Simulation summary

monoclinic PbSe3 (P2_1/m); r²SCAN+rVV10; shear modulus: 11 GPa; tensile modulus: 29 GPa
monoclinic Pb7HfSn8Te16 (C2/m); r²SCAN+rVV10; magnetization M: 0.00 μ_B/atom
(001) monoclinic Rh4SiAs3 surface (Pm); the study of adsorption in HSE06+D4 (starting from r²SCAN's structures) (remark: on one of two sides that nearly tie); energy of adsorption of hydrogen from D4-corrected HSE06: -0.37 eV; hydrogen adsorption energy minus CO adsorption energy from HSE06 with the D4 dispersion correction: 0.88 eV
tetragonal MgGa2SiAs4 (I-42m); r²SCAN+rVV10; magnetization M: 0.00 μ_B/atom
trigonal NbSeS (P-3m1); rev-vdW-DF2; V/N: 20.4 A^3/atom
PtZr23N12 (Pmm2); r2SCAN meta-GGA; density: 7.09 g/cm³; energy relative to competing phases: 136 meV/atom; cohesive energy (E_coh): 6.69 eV/atom; Fermi-level density of states: 0.47 per eV per atom
(130) orthorhombic La4SiO2 surface (Cmcm); r2SCAN meta-GGA; surface energy σ: 0.74 J/m2
orthorhombic ZnGeN2 (Pna21); r2SCAN meta-GGA; incompressibility: 186 GPa
Li3Sc5Te8 (R-3m), (01-12) surface; r2SCAN meta-GGA; surface energy σ: 0.36 J/m2
LaAuGe (P63mc); r²SCAN+rVV10; density: 9.59 g/cm³; energy relative to competing phases: -44 meV/atom; cohesive energy (E_coh): 5.01 eV/atom; Fermi-level density of states: 0.19 per eV per atom
monoclinic TaNb3Se2 (C2/m); r²SCAN+rVV10; computed bandgap: 0.00 eV
CaC2-I (I4/mmm); B3LYP; computed smallest direct gap: 4.39 eV; density: 2.15 g/cm³; energy relative to competing phases: 7 meV/atom; vs expt.: density 2.22 g/cm³ (specific gravity)
triclinic Mg2CdZn2S5 (P1); DD-RSH-CAM with spin-orbit coupling; computed bandgap: 4.37 eV
ScNbRu2 (Fm-3m), (221) surface; r²SCAN+rVV10; work function φ: 3.84 eV
La2(HPO3)3 (Pnma); r2SCAN meta-GGA; density: 4.00 g/cm³; energy relative to competing phases: 38 meV/atom; cohesive energy (E_coh): 5.46 eV/atom
(100) tetragonal Fe4Ir surface (I4/m); RPBE; H adsorption energy (RPBE): -0.48 eV; CO adsorption energy (RPBE): -1.392 eV; relative adsorption energy Ead(H) − Ead(CO) at the RPBE level: 0.91 eV